We ran r2SCAN on HSE06 geometries on Pt in an interstitial position in 4H-SiC (P63mc, No. 186) (4H polytype, charge +1, spin 1/2, about C1 symmetry, nucleus: Pt with 3 C at 1.93 to 2.18 Å and 4 Si at 2.14 to 2.53 Å, part of the defect, 1.93 Å from the atom with the most spin) (remark: transition-metal guests' couplings missed their lab check; much of the isotropic part may be the PAW potential's error; the orbital term is left out, and may be large; in a test radical the isotropic part was over 25% off the all-electron value) and found that its isotropic hfcc for ¹⁹⁵Pt is -309 MHz.